{"compound": "GaAs (F-43m) with Mg on 3.7% of the Ga sites (8.1×10²⁰ cm⁻³)", "system": "periodic array of neutral dopants, at the undoped r2SCAN lattice, no spin-orbit coupling", "method": "r²SCAN", "remark": "not checked against measurements", "EV − EF (undoped host with the same number of holes in jellium) [eV]": 0.251}
{"compound": "otherwise H-terminated 4H-SiC(000-1) with bilayer steps", "system": "reaction SiH2Cl* + H* → SiH2* + HCl(g) (elimination from an adsorbed fragment; the group's Cl leaves with the other site's H, and its Si atom bonds to that site) at an atom of a step's edge and the lower terrace's nearest (Si-SiH2Cl and C-H), 2.62 nm² supercell", "method": "RPBE//r2SCAN+rVV10", "remark": "not checked against measurements", "energy change of reaction, final state = separated products [eV]": 1.46, "energy of reaction to the adsorbed products (desorption not included) [eV]": 1.47, "desorption energy of the gaseous product [eV]": -0.01}
{"compound": "amorphous Ga-Zn oxide (Ga:Zn = 5:1)", "system": "O atom (bonded to 3 Ga; 2.95 Å from the defect) at an O vacancy (charge +2; the missing O was bonded to 1 Ga and 2 Zn; nearest metals Ga at 2.3 Å, Zn at 2.9 Å, Ga at 2.9 Å, Zn at 2.9 Å and Ga at 3.3 Å)", "method": "LAK on r2SCAN geometries", "remark": "such values missed their lab check; a learned potential made the glass", "C_Q(¹⁷O) [MHz]": 5.20}
{"compound": "BH3* → BH2* + H* on Rh(111) precovered with 7.0 Cl/nm²", "system": "supercell area of 1.01 nm²", "method": "harmonic transition-state theory on rev-vdW-DF2", "remark": "this method missed its lab check on clean surfaces' barriers; any barrier to entering the layer is left out", "decadic logarithm of the reactive sticking coefficient at 300 °C in the absence of blocking by the layer": 0.0}